First-principles data

Task: estimate the HSE result for W on Mg's site in MgAl2O4 spinel [Fd-3m].
Answer: E_ZPL (hole capture, initial charge +1) 4.40 eV, reorganisation energy λ for hole capture by a centre of charge +1 1.72 eV, average phonon energy for hole capture in charge state +1 65 meV, S (Huang–Rhys, lower bound) for h⁺ capture at q = +1 26.4, crossing-point barrier for nonradiative multiphonon hole capture by the center in charge state +1 1.04 eV and peak photon energy emitted if hole capture by the +1 charge state is radiative 2.68 eV

Task: estimate the HSE result for a S-for-O substitution in magnesium oxide (charge +1, spin 1/2, about D2h symmetry, nucleus: O with 6 Mg at 2.11 to 2.18 Å, 2.92 Å from the atom with the most spin, mean of 2 alike).
Answer: oxygen-17 hyperfine interaction tensor eigenvalue closest to zero 2.71 MHz, ¹⁷O HFC principal value Aii (second largest in magnitude) 2.79 MHz, largest-magnitude principal value of the ¹⁷O hyperfine tensor -66.1 MHz and A_iso^core(¹⁷O) 19.5 MHz